We ran LAK on r2SCAN geometries on a Zn atom (bonded to 5 O; to 4 O without the defect; 3.52 Å from the defect) at interstitial H (charge +1; as a hydroxyl; nearest metals Zn at 2.5 Å, Ga at 2.5 Å, Zn at 2.5 Å, Ga at 2.7 Å and Zn at 3.0 Å) in amorphous InGaZnO4 of low density (5.53 g/cm³) (remark: such values missed their lab check; a learned potential made the glass) and found that its quadrupole coupling C_Q of ⁶⁷Zn is -14.7 MHz.